{"formula": "C₄H₉PO₄Te", "sg": "Pc, No. 7", "xc": "r²SCAN+D3(BJ)", "remark": "doubtful", "me* [m_0]": 2.37}